Compound & Space group & System & Functional & Interatomic distance d_N–N from the defect N, averaged over 2 adjacent N atoms [Å] \\
\hline
BN & #216 & N-on-B antisite defect (N_B), charge -1, Cs symmetry & PBEsol at r2SCAN's lattice & 1.450 \\